LAK on r²SCAN geometries run on InGaZnO4 in a low-density amorphous state at 4.75 g/cm³, In atom (bonded to 5 O; 3.92 Å from the defect) at an O vacancy (charge 0; the missing O was bonded to 1 In, 2 Ga and 1 Zn; nearest metals Ga at 1.6 Å, In at 2.1 Å, Ga at 2.2 Å, Zn at 2.5 Å and Ga at 2.9 Å) (remark: such values missed their lab check, which had only other elements; a learned potential made the glass) finished: ¹¹⁵In nuclear quadrupole coupling constant (C_Q) = -185 MHz